At the r²SCAN level, orthorhombic Y6B (Cmcm, No. 63) shows a maximum local magnetic moment of 0.29 μ_B, a net magnetization of 0.00 T, an abs((N_↑ − N_↓)/(N_↑ + N_↓)) at E_F of 0.00 % and an E(lowest non-FM order) − E(FM) of -177 meV per magnetic atom.
At the r2SCAN+U level, monoclinic KV4O8(PO4)·4H2O (P2/c, No. 13) shows a shear modulus of 20 GPa and a Young's modulus of 51 GPa.
At the r²SCAN level, cubic Nb12VO12 (Im-3m, No. 229) shows an enthalpy of formation of -2.06 eV per atom.
At the r2SCAN+rVV10 level, tetragonal sodium fluoroborate (P4/nmm, No. 129) shows a volumetric mass density of 2.31 g/cc and a crystal binding energy relative to isolated atoms of 4.94 eV per atom. When NaBF4 (ferruccite, Cmcm) is measured, the density is 2.496 g/cm³.